Calculated properties

Formula & Symmetry & Theory & Remark & E_form [eV/atom] \\
\hline
Ba-Cu-Zn-Al compound BaCuZnAl & R3m & HSE06 & doubtful: it includes the strain energy of another functional's geometry & -0.23 \\
lead mercury telluride PbHgTe2 & C2/m & PBEsol & - & -0.18 \\
La-Cd-Sn compound La3Cd2Sn2 & Immm & r2SCAN & - & -0.69 \\
Ti5Ir & C2/m & r2SCAN+D3(BJ)-ATM & - & -0.38 \\
Sc-Zr-Ti-Pb compound ScZr4TiPb4 & P4/m & LDA & - & -0.21 \\
ordered Hf0.75Ti0.25O2 & P-4m2 & optB88-vdW & doubtful: it includes the strain energy of another functional's geometry & -3.68 \\
Pt-Ni-Ru compound Pt12Ni2Ru & I4/m & BEEF-vdW & doubtful: it includes the strain energy of another functional's geometry & 0.03 \\
ordered In0.5Ga0.5As & P3m1 & RPA@r2SCAN & - & -0.33 \\
PtCo2PdNi4 & Pmmm & r2SCAN & doubtful: it includes the strain energy of another functional's geometry & -0.02 \\
Ga2TeS & P-3m1 & r2SCAN+D3(BJ) & - & -0.54 \\
Ca-Au-Zn compound CaAuZn & Pnma & PBEsol & - & -0.61 \\
Pt2TiS2Se4 & P-3m1 & LAK & doubtful: it includes the strain energy of another functional's geometry & -0.75 \\
CdZnGeO4 & P2/m & PBEsol & - & -1.48 \\
Fe-Cu compound Fe3Cu & Pm-3m & BEEF-vdW & doubtful & 0.13 \\
BaLa2Pt & R-3m & vdW-DF-cx & - & -0.45 \\
Ta-Mo compound Ta4Mo3 & C2/m & PET-OMAD-S (machine-learned potential) & - & -0.17 \\
Hg3ZnTeSe3 & Cm & r2SCAN & doubtful: it includes the strain energy of another functional's geometry & -0.33 \\
Ca2GeO4 (calcium orthogermanate) & Ama2 & r2SCAN & - & -2.74 \\
Zr2NiPt & Pmc21 & r2SCAN & - & -0.82 \\
Ge2Ga2Se5 & P-3m1 & r2SCAN+rVV10 & - & -0.36 \\
lutetium rhodium boride Lu2Rh5B4 & Fmmm & HSE06 & - & -0.89 \\
Nb2Rh2GaBi & I-42d & HSE06 & - & -0.55 \\
Ti-Pt-Ni-Zn compound TiPtNiZn & I-4m2 & r2SCAN & - & -0.68 \\
magnesium yttrium hafnium oxide MgY2HfO6 & R-3 & r2SCAN & - & -3.67 \\